Computed values

When Al(CH3)3 adsorbed on the PF3-precovered (2.9 nm⁻²), Al/Ir-terminated IrAl(110) surface (supercell area of 1.02 nm²) is calculated with rev-vdW-DF2 (remark: a bond is so stretched that an adsorbate may be little more than its pieces; an adsorbed state may be short-lived), the shortest bond from adsorbate Al to surface Ir is 2.56 Å, the shortest bond from adsorbate Al to surface Al is 3.01 Å, the shortest bond from adsorbate C to surface Ir is 2.19 Å and the Al-C bond length within the adsorbate is 1.98 Å.